Computed values

Q: What does HSE06 hybrid DFT give for Sr4SbNBr2 (P21/m, monoclinic)?
A: The ρ_calc is 4.218 g/cc, the avg. NN distance rNN is 2.884 Å, the lattice parameter a is 9.029 Å, the b-axis length is 4.342 Å, the c is 12.98 Å and the lattice parameter β (conventional cell) is 92.28 °.